| Crystal | Symmetry | System | Theory | Result |
|---|---|---|---|---|
| Cs4CuSb3 | P2_1, #4 | - | r²SCAN | crystallographic density D_x 4.38 g/cm³; ΔE vs. competing phases 41 meV/atom; E_coh per atom 2.27 eV atom⁻¹ |
| Ni5Si3 | P6_3/mcm, #193 | - | r²SCAN | crystallographic density D_x 7.05 g/cm³; ΔE vs. competing phases 38 meV/atom; E_coh per atom 5.14 eV atom⁻¹; DOS(E_F) 0.38 per eV per atom |
| FePd5Si3 | Amm2, #38 | - | r²SCAN | crystallographic density D_x 8.98 g/cm³; ΔE vs. competing phases 62 meV/atom; E_coh per atom 4.90 eV atom⁻¹; DOS(E_F) 0.32 per eV per atom |
| Cu2CoSe3 | I4/mmm | - | r2SCAN+rVV10 | crystallographic density D_x 6.67 g/cm³; ΔE vs. competing phases 195 meV/atom; E_coh per atom 3.66 eV atom⁻¹; DOS(E_F) 0.52 per eV per atom |
| As3RhZn3 | P1, #1 | - | r2SCAN+rVV10 | crystallographic density D_x 6.85 g/cm³; ΔE vs. competing phases 78 meV/atom; E_coh per atom 3.14 eV atom⁻¹; DOS(E_F) 0.09 per eV per atom |
| Cu3O5Zn2 | P2/m, #10 | - | r²SCAN | crystallographic density D_x 5.97 g/cm³; ΔE vs. competing phases 39 meV/atom; E_coh per atom 3.96 eV atom⁻¹ |
| BC2FSc2 | Pnma, #62 | - | r²SCAN | crystallographic density D_x 3.27 g/cm³; ΔE vs. competing phases 127 meV/atom; E_coh per atom 6.41 eV atom⁻¹ |
| Mn2VS3 | Cmcm | - | r2SCAN+rVV10 | crystallographic density D_x 4.33 g/cm³; ΔE vs. competing phases 13 meV/atom; E_coh per atom 4.68 eV atom⁻¹ |
| FeGaNi4Te2 | R3m, #160 | - | r²SCAN | crystallographic density D_x 7.33 g/cm³; ΔE vs. competing phases 52 meV/atom; E_coh per atom 4.04 eV atom⁻¹; DOS(E_F) 0.51 per eV per atom |
| PtTiS2 | P3m1 | - | r²SCAN | crystallographic density D_x 7.23 g/cm³; ΔE vs. competing phases 375 meV/atom; E_coh per atom 4.89 eV atom⁻¹ |
| B4Ga2LaNb3 | P2/c, #13 | NM calculation | r²SCAN | crystallographic density D_x 6.74 g/cm³; E_coh per atom 6.16 eV atom⁻¹; DOS(E_F) 0.349 per eV per atom |
| Al2BiSe5 | P2_1/c, #14 | - | r2SCAN+rVV10 | crystallographic density D_x 4.80 g/cm³; ΔE vs. competing phases 81 meV/atom; E_coh per atom 3.62 eV atom⁻¹ |
| Gd2Mg2O5 | P-3m1, #164 | - | r²SCAN | crystallographic density D_x 6.26 g/cm³; E_coh per atom 6.15 eV atom⁻¹ |
| Mo5NiP2 | P-4, #81 | - | r2SCAN+rVV10 | crystallographic density D_x 9.04 g/cm³; ΔE vs. competing phases 28 meV/atom; E_coh per atom 5.63 eV atom⁻¹; DOS(E_F) 0.59 per eV per atom |
| YCuO3 | Pnma | - | r2SCAN+U | crystallographic density D_x 5.89 g/cm³; ΔE vs. competing phases 63 meV/atom |
| Ge2Se4Ta | P1, #1 | - | r2SCAN+rVV10 | crystallographic density D_x 6.68 g/cm³; ΔE vs. competing phases 76 meV/atom; E_coh per atom 4.36 eV atom⁻¹; DOS(E_F) 0.29 per eV per atom |
| Fe2GeMn | P4/mmm, #123 | - | r²SCAN | crystallographic density D_x 8.09 g/cm³; ΔE vs. competing phases 34 meV/atom; E_coh per atom 4.20 eV atom⁻¹; DOS(E_F) 0.40 per eV per atom |
| CuO3Ta | C2/m, #12 | - | r²SCAN | crystallographic density D_x 6.45 g/cm³; ΔE vs. competing phases 92 meV/atom; E_coh per atom 6.30 eV atom⁻¹ |
| La2NiS5Zn | Pnma, #62 | - | r2SCAN+rVV10 | crystallographic density D_x 5.19 g/cm³; ΔE vs. competing phases 53 meV/atom; E_coh per atom 5.07 eV atom⁻¹ |
| AgFe2KS4 | Pc, #7 | - | r²SCAN | crystallographic density D_x 3.46 g/cm³; ΔE vs. competing phases 61 meV/atom; E_coh per atom 3.79 eV atom⁻¹ |
| CaP2Sn2 | R-3m, #166 | - | rev-vdW-DF2 | crystallographic density D_x 4.58 g/cm³; DOS(E_F) 0.082 per eV per atom |
| C2NbTi2 | R-3m, #166 | - | r²SCAN | crystallographic density D_x 5.67 g/cm³; ΔE vs. competing phases 62 meV/atom; E_coh per atom 6.98 eV atom⁻¹; DOS(E_F) 0.48 per eV per atom |
| NNbZn | P3m1, #156 | NM calculation | r²SCAN | crystallographic density D_x 7.55 g/cm³; E_coh per atom 4.98 eV atom⁻¹; DOS(E_F) 0.252 per eV per atom |
| CoGaGe2 | R-3m, #166 | - | r²SCAN | crystallographic density D_x 6.84 g/cm³; ΔE vs. competing phases 94 meV/atom; E_coh per atom 3.84 eV atom⁻¹; DOS(E_F) 0.30 per eV per atom |